Task: estimate the rev-vdW-DF2 result for the band of the rock of CH3 bonded to N (mixed with the antisymmetric deformation of CH3 bonded to N; Si-N stretch of N bonded to two C and Si; the highest in wavenumber of 4 such; one mode per cell) at the reacting site after the step O-H* + SiMe2(NMe2)2 → O-SiMe(NMe2)2* + CH4 on SiO₂(101) (α-cristobalite, 4.9 single silanols/nm²) (A_cell = 1.6 nm²) (remark: such values missed their lab check in r2SCAN+rVV10; the product may have lower forms).
Answer: harmonic frequency ω 1286 cm⁻¹